Simulation summary

Crystal, Symmetry, Method, Remark, Result
C11b Cr2Al, I4/mmm, DFT-HSE06, "doubtful: the cells may be in different spin or electronic states, so their differences needn't come from the stated change", Hill Young's modulus EH 332.1 GPa
Ta2MoFe, P4/mmm, DFT-PBEsol, -, Hill Young's modulus EH 226.1 GPa; single-crystal elastic constant C11 393.0 GPa; single-crystal elastic constant C12 165.3 GPa; single-crystal elastic constant C13 155.6 GPa; single-crystal elastic constant C33 421.9 GPa; single-crystal elastic constant C44 64.22 GPa